The (100) face of Cs₂TcBr₄I₂ (space group I4/mmm) (11.7 Å film) was studied in HISS, where its density of states within about 0.2 eV of the Fermi energy equals 0.504 states/eV per atom. Within HSE, Bi on the Al site in NiAs-type aluminum monophosphide (1 of 24 replaced) is found to have a density of states within about 0.4 eV of the Fermi energy of 0.108 states/eV per atom. Within PET-OMat-S (machine-learned potential), the (001) surface of B19 WIr (space group Pmma) (14.4 Å film) is found to have a surface energy per unit area of 2.46 J/m². Within vdW-DF2, the neutral V(Zn) defect (site 1 of 4) in CaSc₂Zn₉ (space group C2/m) (36-atom cell) is found to have a density of states within about 0.4 eV of the Fermi energy of 0.674 states/eV per atom.